We ran DFT-PBEsol on an Y-on-Pt substitution (Y_Pt) in Cr3Si-type Nb₃Pt (substituted fraction x = 1/8) and found that its density of states within about 0.4 eV of the Fermi level is 1.055 states/eV per atom. We ran DFT-HSE06 on a neutral W vacancy (site 1 of 4) in TaW4MoN6 (P3m1) (48-atom cell) and found that its density of states within about 0.4 eV of the Fermi level is 0.421 states/eV per atom. We ran DFT-HSE06 on AsMo₆Sb (Pm3̄) and found that its density of states within about 0.4 eV of the Fermi level is 0.419 states/eV per atom. We ran r²SCAN+SOC on Ba2Cu4Zn5 (C2/m) (remark: doubtful: it includes the strain energy of another functional's geometry) and found that its energy of formation is -0.09 eV/atom. We ran r²SCAN+SOC on the (1 0 0) facet of Al₃PtTi₂ (Cmmm) (slab thickness = 9.5 Å) (remark: doubtful: it includes the strain energy of another functional's geometry) and found that its surface energy is 2.04 J/m2. We ran DFT-HSE06 on an Al-on-Sn substitution (Al_Sn) (next to 3 S and 3 Se) in Pb₃S₄Se₂Sn₃ (P1̄) (substituted fraction x = 1/9) (remark: doubtful: the cells may differ in a second way, such as a distortion that only some of them made, so their differences needn't come from the stated change) and found that its computed widest gap near the Fermi level is 0.929 eV. We ran DFT-PBEsol on the (0 1 0) facet of FeGaSc₄ (C2/c) (slab thickness = 11.5 Å) and found that its work function is 3.39 eV. We ran SCAN on the (1 0 0) facet of Pb₂SeTe (I4₁/amd) (slab thickness = 15.7 Å) and found that its ionization energy is 4.60 eV. When neutral Ti on the Ta site (Ti_Ta) in Ag₃Al₆TaTi₂ (I4mm) (supercell of 48 atoms) is calculated with HISS, the density of states within about 0.4 eV of the Fermi level is 0.407 states/eV per atom. When a Ge-on-C substitution (Ge_C) (site 1 of 2) in C₃Hf₈N₄ (C2/m) (substituted fraction x = 1/6) is calculated with DFT-r2SCAN, the substitution energy is 4.40 eV. When the (100) surface of Ag2Al (P4/nmm) (10.0 Å film) is calculated with DFT-HSE06 (remark: doubtful), the density of states within about 0.2 eV of the Fermi level is 0.325 states/eV per atom. When the (1 0 0) facet of PtZn₃ (I4/mmm) (slab thickness = 9.3 Å) is calculated with r²SCAN+SOC (remark: doubtful: it includes the strain energy of another functional's geometry), the surface energy is 1.49 J/m2. We ran DFT-HSE06 on a Cd-on-Pd substitution (Cd_Pd) in CuNi₂PdSc₄ (R3̄m) (substituted fraction x = 1/4) and found that its density of states within about 0.4 eV of the Fermi level is 0.522 states/eV per atom. We ran DFT-r2SCAN on a (010) film of Ca6Pd5Ag (about 15 Å thick ({110} on the underlying cubic axes), with La for the outermost Ca) and found that its work function is 2.72 eV. We ran AM05 on Ag substituting for Ir in IrGe4 (P3121) (1 in 6) (remark: doubtful: it includes the strain energy of another functional's geometry) and found that its substitution energy is 2.28 eV. When a film, in (001) orientation, of AgBS₂ (around 9 Å in thickness, indices relative to the ordered structure's axes) is calculated with WC, the computed smallest direct gap is 1.744 eV. When a film, in (110) orientation, of BaZn (≈11-Å-thick layer) is calculated with DFT-r2SCAN, the density of states within about 0.2 eV of the Fermi level is 0.933 states/eV per atom. When Cd₅S₃Se₃Zn (Pm) is calculated with DFT-PBEsol, the volume is 25.5 Å³/atom. When the (1 1 0) facet of Al₄MnPd₃ (P4/mmm) (slab thickness = 10.5 Å) is calculated with DFT-PBEsol, the net moment is 0.32 μB/atom. We ran r²SCAN+D3(BJ) on a Se-on-Cl substitution (Se_Cl) in Cl₂H₄O₂Sr (C2/c) (substituted fraction x = 1/8) and found that its substitution energy is 3.40 eV. When Ga3Al2P3Sb2 (R3m) is calculated with r²SCAN+D3(BJ)+SOC, the density of states within about 0.4 eV of the Fermi level is 0.026 states/eV per atom. When the (112̄0) facet of AsN₂U₂ (P3̄m1) (slab thickness = 5.7 Å) is calculated with DFT-PBEsol, the net moment is 0.51 μB/atom. When Se substituting for As in In4P3As (Pmm2) (1 in 4) is calculated with DFT-r2SCAN, the lattice constant a is 4.223 Å, the lattice constant b is 8.459 Å, the lattice constant c is 5.988 Å, the mean distance from the doped site to its 4 nearest neighbours is 2.738 Å and the change in volume per atom is 1.236 %. We ran HISS+SOC on PtRh₂Ru (I4/mmm) and found that its computed band gap is 0.00 eV. We ran DFT-PBEsol on neutral P on the S site (P_S) in a sheet of Ag₂CdP₂S₆ (supercell of 33 atoms) and found that its work function is 5.80 eV. When Ba2SrLu4O9 (R3) is calculated with DFT-r2SCAN, the volume is 15.9 Å³/atom. We ran DD-RSH-CAM on a Ga-on-Zn substitution (Ga_Zn) in Cd₂Mg₃S₆Zn (P3m1) (substituted fraction x = 1/4) (remark: doubtful: the run may have ended in a false, metastable or unconverged electronic or spin state) and found that its computed widest gap near the Fermi level is 1.969 eV, its net spin moment of the cell is 0.000 μB and its largest spin moment on one atom is 0.000 μB. When a 2D slab of HfS₈Zr₃ (P2/m) (1-layer) is calculated with MACE-MPA-0+D3(BJ) (machine-learned potential), the cleavage energy is 0.42 J/m2. We ran DD-r²SCANH on a S-on-O substitution (S_O) (site 2 of 4) in Bi₂O₄Sr (C2/m) (substituted fraction x = 1/16) and found that its computed widest gap near the Fermi level is 4.300 eV and its computed gap between filled and empty levels is 4.300 eV. We ran r²SCAN+D3(BJ) on a Hf-on-Zr substitution (Hf_Zr) in Pt₂Se₆Zr (P3̄m1) (substituted fraction x = 1/4) and found that its density of states within about 0.4 eV of the Fermi level is 0.122 states/eV per atom. We ran PET-OMat-S (machine-learned potential) on Co4As3PS4 (Cm) and found that its shear modulus (Hill average) is 88.67 GPa, its Young's modulus (Hill average) is 218.2 GPa, its highest zone-centre vibration of the computed cell is 382.4 cm⁻¹, its energy of mixing from CoPS and CoAsS in the Pmn21 structure is 7.224 meV/atom, its Poisson's ratio (Hill average) is 0.230 and its longitudinal speed of sound in a polycrystal is 6.569 km/s. We ran DFT-HSE06 on a Sn-on-Pb substitution (Sn_Pb) (8-fold site) in antiferroelectric lead zirconate (substituted fraction x = 1/8) and found that its lattice constant a is 5.907 Å, its lattice constant b is 11.80 Å, its lattice constant c is 8.205 Å, its mean distance from the doped site to its 8 nearest neighbours is 2.742 Å and its change in volume per atom is -0.156 %.